Ce2PdGa7 (P4mm) was studied in r2SCAN (remark: the magnetic order is undecided), where its largest local moment equals 1.01 Bohr magnetons, its μ_0M equals 0.09 T and its unsigned degree of spin polarisation at E_F equals 17 %.
Within r2SCANh, LiCu15Cd8Si8Se24S8 (P1) is found to have a computed bandgap energy of 1.65 eV.
Within HSE06, Cu2HgSiTe2Se2 (Fmm2) is found to have a computed E_g (direct) of 0.86 eV and a computed E_g (with SOC) of 0.59 eV.
Within r2SCAN+rVV10, Bi2Ga4S9 (P21/m) (no spin) is found to have a computed bandgap energy of 1.72 eV.
Within r2SCAN, the (30-32) surface of Mg2In (P-62m) is found to have a γ_surf of 0.64 J m⁻².
Within Slack's formula on r2SCAN+rVV10's elastic constants, BiScO3 (R3c) is found to have a lattice thermal conductivity at 300 K from the Slack model of 3.8 W/(m K).
ScSbS3 (P21/m) was studied in r2SCAN+D4, where its shear modulus equals 19 GPa and its modulus of elasticity equals 47 GPa.
Within r2SCAN, Os7B3 (P63mc) is found to have a calculated density of 19.33 g/cm^3, an energy relative to competing phases of 259 meV per atom, a cohesive energy (E_coh) of 7.44 eV atom⁻¹ and an electronic DOS g(E_F) of 0.59 per eV per atom.
Sm5Ga2Bi (I4/mcm) was studied in r2SCAN (remark: 4f moments left out), where its magnetic moment per atom equals 0.00 Bohr magnetons per atom.
Within RPBE, CeRhSi2(131) surface (Cmcm) is found to have a CO adsorption energy (RPBE) of -1.203 eV.
Within r2SCAN+rVV10, CaMn2Sb2 (P-3m1) is found to have a calculated density of 5.03 g/cm^3, an energy relative to competing phases of -42 meV per atom and a cohesive energy (E_coh) of 3.57 eV atom⁻¹.
Within r2SCAN+rVV10, Tl4ZrS4 (P-1) is found to have an enthalpy of formation of -0.95 eV atom⁻¹.
Within r2SCAN, Ba2La2Se5 (Cmcm) is found to have a calculated density of 5.12 g/cm^3, an energy relative to competing phases of 40 meV per atom and a cohesive energy (E_coh) of 5.07 eV atom⁻¹.
Within the study of a defect (r2SCAN+rVV10, against HSE06's band edges), interstitial Li in MgBeSn2As4 (I-4) is found to have a defect formation energy for a midgap Fermi level, minimized over the allowed atomic chemical potentials of 0.55 eV and a ΔE_f of the interstitial (E_F at mid-gap, μ of the pure element) of -0.68 eV.
Ni2CrSe4(10-1) surface (Cm) was studied in r2SCAN, where its γ_surf equals 0.58 J m⁻².
ε-Ti2N (P42/mnm) was studied in r2SCAN+rVV10, where its Wulff shape elongation equals 1.07, its ECS flatness equals 1, its fraction of the Wulff shape covered by the predominant {hkl} family equals 39 %, its Wulff-averaged surface energy equals 2.772 J m⁻², its formation energy ΔE_f for a 5 nm crystallite equals -1.243 eV atom⁻¹ and its Wulff shape sphericity Ψ equals 0.95.
Cd on Ga's site in SrGa2O4 (P21/c) was studied in r2SCAN, against HSE06's band edges, where its ionization energy of the deepest defect level, measured from the nearer band edge equals 2.08 eV and its Cd acceptor level above the valence band maximum equals 2.08 eV.
ordered Mg0.5Cd0.5O (R-3m) was studied in HSE06 with spin-orbit coupling where it matters, at 300 K, where its electron density-of-states effective mass (HSE06) equals 0.26 m_e.
Interstitial Ni in BaSr3Ti4O12 (I4mm) was studied in r2SCAN, against HSE06's band edges, where its ionization energy of the deepest defect level, measured from the nearer band edge equals 0.98 eV.
LaPt2B(11-20) surface (P6222) was studied in r2SCAN, where its work function equals 3.20 eV.
AlNbO4 (I41md) was studied in DD-r2SCANH with spin-orbit coupling, where its DD-r²SCANH direct–fundamental gap difference E_g,dir − E_g equals 0.00 eV.
Within r2SCAN+rVV10, KSrTa2O6 (P4/mmm) is found to have an enthalpy of formation of -3.13 eV atom⁻¹.
Zr3Ge(510) surface (P42/n) was studied in r2SCAN, where its γ_surf equals 1.85 J m⁻².
Within r2SCAN, Tl2BeSiTe4 (I-42m) is found to have an energy cost of the most favourable interchange of two atoms of different species of 0.40 eV.
Within r2SCAN, InRuO4 (P2/c) is found to have a calculated density of 6.65 g/cm^3, an energy relative to competing phases of -2 meV per atom and a cohesive energy (E_coh) of 4.72 eV atom⁻¹.
ordered BeGeAs1.5P0.5 (C2) (start: r²SCAN) was studied in G0W0 from r2SCAN, where its lowest direct r2SCAN+G0W0 bandgap equals 1.89 eV and its smallest vertical gap minus band gap by single-shot GW on r2SCAN orbitals equals 0.37 eV.
Within r2SCAN, Rh2Si(312) surface (I4/mcm) is found to have a work function of 5.00 eV.
NaSn2VO6(110) surface (P21/c) (on: cation) was studied in r2SCAN+U, where its E_ads(H2O) on a metal or metalloid ion equals -1.17 eV, its E_ads(NH3) on a metal or metalloid ion equals -1.39 eV and its cation-site adsorption energy of H2O relative to that of NH3 equals 0.22 eV.
Within r2SCAN+rVV10, Zr4SnS8 (R-3m) is found to have an energy cost of the most favourable interchange of two atoms of different species of 0.67 eV.
Within r2SCAN+rVV10, CuCdGaS3 (Cc) is found to have a K_0 of 77 GPa.
Within r2SCAN, AlB15As8P8(22-1) surface (C2) (remark: may be polar) is found to have a γ_surf of 1.59 J m⁻².
Within r2SCAN+rVV10, KBaBiWO6 (F-43m) (remark: with spin-orbit coupling) is found to have an energy relative to competing phases of 52 meV per atom.